Simulation summary

crystal & system & method & remark & E$_{th}$ (thermochemical, 0 K) [eV] \\
\hline
gas-phase dissociative ionization e⁻ + In(dmae) → In + dmae⁺ (rearranged) + 2 e⁻ & dmae: 2-dimethylaminoethoxo & B2GP-PLYP-D3(BJ)//ωB97X-D3(BJ) & not checked against measurements & 8.74 \\
gas-phase dissociative ionization e⁻ + WMe6 → WMe5⁺ + CH3 + 2 e⁻ & - & r²SCAN-D4//ωB97X-D3(BJ) & not checked against measurements & 7.73 \\
gas-phase dissociative ionization e⁻ + LuMe → Lu⁺ + CH3 + 2 e⁻ & - & ωB97M-V//ωB97X-D3(BJ) & not checked against measurements & 8.47 \\
Ti(SH)⁻ formation through loss of neutral SH in DEA to gaseous Ti(SH)$_{2}$ & - & PBE0-D3(BJ)//ωB97X-D3(BJ) & not checked against measurements & 2.78 \\